DFT results

Hg at the Tl position in L12 Tl3La in Pm-3m (on 1 of 24 sublattice sites) was studied in DFT (PBEsol), where its substitution energy E_sub equals 0.00 eV.
Within DFT-LDA, Mg at the Sb position (site 1 of 2) in GeSb2S4 in R3m (on 1 of 8 sublattice sites) is found to have a substitution energy E_sub of -2.46 eV.